Computed values

| Formula | Symmetry | System | Theory | Remark | ΔEf [eV] |
|---|---|---|---|---|---|
| MgGa3 | I4/mmm | neutral V_Ga (site 1 of 2), in the magnesium-rich limit, using a cell of 36 atoms | BEEF-vdW | doubtful: it includes the strain energy of another functional's geometry | 0.10 |